{"compound": "CHCHCCHCHC_ads on nickel (111)", "method": "r2SCAN+rVV10//rev-vdW-DF2", "remark": "the same calculation in rev-vdW-DF2 missed its lab check", "formation energy w.r.t. CH4(g) + H2(g) [eV]": 7.44}
{"compound": "CH3C(CH)CH adsorbed on Al/Ir-terminated IrAl(110)", "method": "RPBE//rev-vdW-DF2", "remark": "the same calculation in rev-vdW-DF2 missed its lab check", "formation energy w.r.t. CH4(g) + H2(g) [eV]": 4.63}
{"compound": "CHCHCCCHC adsorbed on Ir(211)", "method": "r2SCAN+rVV10//rev-vdW-DF2", "remark": "the same calculation in rev-vdW-DF2 missed its lab check", "formation energy w.r.t. CH4(g) + H2(g) [eV]": 6.31}
{"compound": "SiF* on Co/Si-terminated CoSi2(110)", "method": "RPBE//rev-vdW-DF2", "remark": "the same calculation in rev-vdW-DF2 missed its lab check", "energy of formation from HF(g), SiH4(g) and H2(g) [eV]": -1.65}
{"compound": "CCHCC_ads on ruthenium (0001)", "method": "r2SCAN+rVV10//rev-vdW-DF2", "remark": "the same calculation in rev-vdW-DF2 missed its lab check", "formation energy w.r.t. CH4(g) + H2(g) [eV]": 5.26}
{"compound": "CH2CC adsorbed on Al/Ni-terminated NiAl(110)", "method": "r2SCAN+rVV10//rev-vdW-DF2", "remark": "the same calculation in rev-vdW-DF2 missed its lab check", "formation energy w.r.t. CH4(g) + H2(g) [eV]": 4.67}
{"compound": "nitrogen-on-oxygen substitutional defect in InGaZnO4 (amorphous, low density, 4.75 g/cm³)", "system": "oxygen position formerly bound to zinc at 1.95, 2.00 and 2.05 Å and indium at 2.06 Å, Fermi level at the bottom of the conduction band, relative to half a molecule each of N2 and O2", "method": "DD-PBE0", "remark": "a learned potential made the glass; not checked against measurements, and a related check on crystals missed; a single hole may be bound too weakly; one site in one model", "ΔEf (charge 0) [eV]": 4.97}
{"compound": "molecule of O2 occupying an interstice in an amorphous oxide of In and Ga in the atomic ratio 2:1", "system": "at a void-edge site hosting molecular O2 (S = 1) at q = 0, neither O coordinated to a metal, EF = EC, O2 gas reference", "method": "HISS", "remark": "a learned potential made the glass; not checked against measurements, and a related check on crystals missed; without dispersion; one site in one model", "ΔEf (charge 0) [eV]": 1.15, "ΔEf (charge -1) [eV]": 0.59}
{"compound": "interstitial O in amorphous In-Ga-Zn oxide (In:Ga:Zn = 2:1:3)", "system": "at a site where it rests at charge 0 as a peroxide ion, with O bonded to Zn at 2.14 Å, In at 2.27 Å, In at 2.34 Å, and O bonded to Zn at 2.06 Å, Zn at 2.07 Å, Ga at 2.23 Å, Fermi level at the conduction band minimum, against ½O2", "method": "DD-PBE0", "remark": "a learned potential made the glass; not checked against measurements, and a related check on crystals missed; one site in one model; includes a lasting rearrangement of the glass", "ΔEf (charge -2) [eV]": -0.99}
{"compound": "Ti(CH3C(CH3)O) adsorbed on Si-terminated C49-TiSi2(021) (axes a < c < b)", "method": "rev-vdW-DF2", "remark": "this method missed its lab check", "ΔE_form (ref. Ti(s), CH4(g), H2O(g), H2(g)) [eV]": 0.20}
{"compound": "OH adsorbed on Mo(110) precovered with 5.3 Cl per nm²", "system": "1.12 nm² cell", "method": "r2SCAN+rVV10//rev-vdW-DF2", "remark": "the same calculation in rev-vdW-DF2 missed its lab check on clean surfaces", "formation energy w.r.t. H2O(g) + H2(g) [eV]": -1.22, "ΔΔE_ads vs. clean surface (positive = weaker binding) [eV]": 0.34}
{"compound": "CH3N(CH)CH2CN(CH)CH3 adsorbed on Al/Co-terminated CoAl(110)", "method": "rev-vdW-DF2", "remark": "this method missed its lab check", "energy of formation from CH4(g), NH3(g) and H2(g) [eV]": 6.50}
{"compound": "BHF_ads on platinum (111)", "method": "RPBE//rev-vdW-DF2", "remark": "the same calculation in rev-vdW-DF2 missed its lab check", "energy of formation from BH3(g), HF(g) and H2(g) [eV]": -2.07}
{"compound": "CNH(ads) on RuAl(100) with Al termination", "method": "RPBE//rev-vdW-DF2", "remark": "the same calculation in rev-vdW-DF2 missed its lab check", "energy of formation from CH4(g), NH3(g) and H2(g) [eV]": 2.62}
{"compound": "Cp adsorbed on Co(0001)", "method": "optB88-vdW//rev-vdW-DF2", "remark": "the same calculation in rev-vdW-DF2 missed its lab check", "formation energy w.r.t. CH4(g) + H2(g) [eV]": 4.37}
{"compound": "Ti(CH2)(CH3)Cp2 adsorbed on Si-terminated TiSi(210) (axes b < c < a)", "method": "RPBE//rev-vdW-DF2", "remark": "the same calculation in rev-vdW-DF2 missed its lab check", "formation energy, ΔE_form, using solid Ti, CH4 gas and H2 gas as references [eV]": 13.94}